According to r2SCAN, an O atom (bonded to 2 In and 1 Ga; to 3 In and 1 Ga without the defect; 3.45 Å from the defect) at an O vacancy (charge 0; the missing O was bonded to 3 In; nearest metals In at 1.7 Å, In at 2.1 Å, In at 2.4 Å, Ga at 2.9 Å and Ga at 3.5 Å) in a-InGaZnO4 (cooling rate 3 K/ps) (remark: not checked against measurements; a learned potential made the glass; with the core hole its sign may differ) has an initial-state O 1s binding-energy shift (relative to its element's mean in the defect-free film) of -0.33 eV and an initial-state O 1s binding-energy shift (relative to the same atom without the defect) of -0.32 eV.